DFT results

Q: What does r2SCAN+rVV10 shifted to the HSE06 gap give for C$_8$H$_6$CrO$_4$ (#2)?
A: The direct-transition absorption onset at α = 1 × 10⁴ cm⁻¹ is 4.14 eV, the calculated onset energy in excess of the band gap E$_g$ is 0.01 eV, the direct-transition absorption onset at α = 10 × 10⁴ cm⁻¹ is 4.55 eV, the direct optical absorption coefficient α at λ = 589 nm is 0.00 per μm and the ideal solar cell efficiency for a 0.5 μm thick absorber with direct absorption only is 0.0 %.

Task: estimate the r2SCAN shifted to the HSE06 gap + spin-orbit coupling result for Li$_2$UO$_4$ (#62).
Answer: direct-transition absorption onset at α = 1 × 10⁴ cm⁻¹ 3.64 eV, calculated onset energy in excess of the band gap E$_g$ 0.08 eV, direct-transition absorption onset at α = 10 × 10⁴ cm⁻¹ 4.47 eV, direct optical absorption coefficient α at λ = 589 nm 0.00 per μm and ideal solar cell efficiency for a 0.5 μm thick absorber with direct absorption only 0.7 %